Pd₂Au₆Al (space group C2/m)
functional: DFT-HSE06
density of states within about 0.2 eV of the Fermi level: 0.245 states/eV per atom

La₂Pd₂PAsO₂ (space group P4mm), Sn substituting for As, 1 in 4
functional: r2SCAN+SOC
density of states within about 0.4 eV of the Fermi level: 0.344 states/eV per atom

Rb₂MgMnF₆ (space group P4/mmm)
functional: DD-r2SCANH
remark: not the ground state
calculated widest gap near the Fermi level: 8.490 eV
calculated gap between filled and empty levels: 8.490 eV
largest spin moment on one atom: 4.493 μB

(110) Pd₂InGa surface (space group P4/mmm), 8.7 Å film
functional: DFT-PBEsol
density of states within about 0.2 eV of the Fermi level: 0.389 states/eV per atom

(001) NiCu surface (space group I4₁/amd), 5.2 Å film
functional: DFT-r2SCAN
surface energy: 2.12 J/m²

V₄MoSn (space group Amm2)
functional: DFT-r2SCAN
mean distance from V to its 8 nearest neighbours: 2.675 Å

SrZn₂AlSi (space group I4mm), neutral Si vacancy defect, 25-atom cell
functional: HSE12s
density of states within about 0.4 eV of the Fermi level: 0.266 states/eV per atom

VPd (space group Pnma)
functional: SevenNet-l3i5 (machine-learned potential)
remark: without LO-TO splitting
highest zone-center phonon frequency: 243 cm⁻¹

(110) MgSc₂Ir surface (space group P4/mmm), 17.6 Å film
functional: DFT-r2SCAN
work function: 3.51 eV

ScNiF5 (space group C2/c), neutral Ni-on-Sc antisite, 28-atom cell
functional: DSH
remark: not the ground state
net spin moment of the cell: 11 μB
largest spin moment on one atom: 2.545 μB

Ti₂Ru₃Sb₂ (space group R3m), Pb substituting for Sb (11-fold site), 1 in 14
functional: DFT-r2SCAN
substitution energy: 1.47 eV

Nb3Au2 (space group I4/mmm), Pt substituting for Nb (next to 2 Au and 12 Nb), 1 in 15
functional: r2SCAN+SOC
density of states within about 0.4 eV of the Fermi level: 0.688 states/eV per atom